r²SCAN+rVV10 gives PbSn2O6 (P4_2/mnm, no. 136) a formation energy of -1.6 eV/atom. Measurements on TiO2 (I41/amd) find a formation enthalpy of -938.7 kJ/mol (anatase, 298.15 K). r²SCAN+rVV10 gives anatase (TiO2) a formation energy of -3.4 eV/atom. r²SCAN gives RbPd2P2 (Cmmm, no. 65) a formation energy of -0.5 eV/atom. r²SCAN gives Na3CH2Cl3 (Cmme, no. 67) a formation energy of -1.4 eV/atom. r²SCAN+rVV10 gives Ba2IrPtGa2 (P-6m2, no. 187) a formation energy of -0.6 eV/atom. r²SCAN+rVV10 predicts that ThI2F2 (R-3m, no. 166) has a formation energy of -2.9 eV/atom. r²SCAN gives BaLa4Cu5O15 (P4/m) a formation energy of -2.1 eV/atom. r²SCAN gives BaCu2S2 (C2/m, no. 12) a formation energy of -1.1 eV/atom. r²SCAN gives YZrF7 (P4_2nm, no. 102) a formation energy of -4.2 eV/atom. r²SCAN+rVV10 gives BeCrO4 (I-4) a formation energy of -2.1 eV/atom. r²SCAN gives ordered Hf0.5Zr0.5Ge (P2_1/m, no. 11) a formation energy of -0.8 eV/atom. r²SCAN predicts that UWO6 (Fm-3m, no. 225) has a formation energy of -2.7 eV/atom. r²SCAN gives Pb2Bi2U2O11 (Pm, no. 6) a formation energy of -2.2 eV/atom. r²SCAN predicts that CaMgNi (P-62m) has a formation energy of -0.1 eV/atom. r²SCAN predicts that Eu2Ni3Sb4 (P-4m2, no. 115) has a formation energy of -0.6 eV/atom. r²SCAN predicts that Ni2GaSb2 (P-3m1) has a formation energy of -0.2 eV/atom.